With r²SCAN, we obtain for Cu1 Sc1 Si1 (space group P-6m2, #187) a magnetic moment per atom of 0.00 μB per atom. Calculations on Li2 O4 Ti1 V1 (space group I-4m2, #119) with r²SCAN yield a magnetic moment per atom of 0.00 μB per atom. With r2SCAN+rVV10, we obtain for Br3 Li1 (space group C2/m, #12) a magnetic moment per atom of 0.00 μB per atom. Calculations on Cr9 Li5 O14 (space group Pm, #6) with r2SCAN+U (remark: the magnetic order is undecided) yield a magnetic moment per atom of 0.11 μB per atom. With r2SCAN+U, we obtain for Ca2 Fe1 Hg2 O5 (space group R-3m, #166) a magnetic moment per atom of 0.00 μB per atom. Calculations on Li1 Na1 O6 Te1 Th1 (space group P21, #4) with r²SCAN yield a magnetic moment per atom of 0.00 μB per atom. With GGA-PBE, we obtain for Na3 Nb1 Se4 (space group I-43m, #217) a magnetic moment per atom of 0.00 μB per atom. Calculations on low-temperature chromium(III) iodide with r2SCAN+rVV10 yield a magnetic moment per atom of 0.75 μB per atom. Experimentally, it has a saturation moment per atom of 0.775 μB (BiI3 type). Calculations on PbTeO3 (space group P41) with r²SCAN yield a magnetic moment per atom of 0.00 μB per atom. With r²SCAN, we obtain for Ba1 Cd1 Tl1 (space group P63/mmc, #194) a magnetic moment per atom of 0.00 μB per atom. With r2SCANh, we obtain for lithium gallium sulfide (LiGaS2) (space group I-42d, #122) a magnetic moment per atom of 0.00 μB per atom. With GGA-PBE, we obtain for Cl1 Cr1 Se1 (space group I41md, #109) a magnetic moment per atom of 1.00 μB per atom.